Simulation summary

gaseous Ti(SiH3)(OMe)3, name: trimethoxo(silyl)titanium / ωB97X-D3(BJ) / Ti-Si distance 2.550 Å / Ti-O distance (center to ligand) 1.776 Å / smallest O-Ti-O angle 115 degrees / largest O-Ti-O angle 116 degrees / O-Ti-Si angle 102 degrees
gaseous Ti(SiH3)Cl3, name: trichloro(silyl)titanium / ωB97X-D3(BJ) / Ti-Si distance 2.510 Å / Ti-Cl distance (center to ligand) 2.169 Å / smallest Cl-Ti-Cl angle 118 degrees / largest Cl-Ti-Cl angle 119 degrees / Cl-Ti-Si angle 97 degrees
gas-phase conversion of Ti(N(CH<sub>3</sub>)<sub>2</sub>)4 to Ti(N(CH<sub>3</sub>)<sub>2</sub>)3(SiH<sub>3</sub>) by Si<sub>2</sub>H<sub>6</sub> with elimination of SiH<sub>3</sub>N(CH<sub>3</sub>)<sub>2</sub> / ωB97X-D3(BJ) / Ti-Si distance (new bond in the first product) 2.58 Å / Ti-Si Mayer bond order (new bond in the first product) 0.87 / Hirshfeld charge on the Ti in the first product 0.40 e / Si-N distance (new bond in the second product) 1.72 Å / Si-N Mayer bond order (new bond in the second product) 1.11 / Hirshfeld charge on the Si in the second product 0.34 e
the gas-phase silylation TiCl4 + SiHCl3 → Ti(SiCl3)Cl3 + HCl / ωB97X-D3(BJ) / Ti-Si distance (new bond in the first product) 2.50 Å / Ti-Si Mayer bond order (new bond in the first product) 0.92 / Hirshfeld charge on the Ti in the first product 0.35 e / H-Cl distance (new bond in the second product) 1.28 Å / H-Cl Mayer bond order (new bond in the second product) 0.99
gaseous Ti(SiH3)Cl3⁺, doublet, rearranged, cation of: trichloro(silyl)titanium / ωB97X-D3(BJ) / Ti-Si distance 2.870 Å / shortest Ti-Cl distance 2.152 Å
gaseous Ti(SiCl3)Cl3⁺, doublet, rearranged, cation of: trichloro(trichlorosilyl)titanium / ωB97X-D3(BJ) / Ti-Si distance 3.254 Å / shortest Ti-Cl distance 2.153 Å
gas-phase silylation TiCpCl3 + Si2H6 → Ti(SiH3)CpCl2 + SiH3Cl / ωB97X-D3(BJ) / Ti-Si distance (new bond in the first product) 2.51 Å / Ti-Si Mayer bond order (new bond in the first product) 0.91 / Hirshfeld charge on the Ti in the first product 0.27 e / Si-Cl distance (new bond in the second product) 2.05 Å / Si-Cl Mayer bond order (new bond in the second product) 1.13 / Hirshfeld charge on the Si in the second product 0.34 e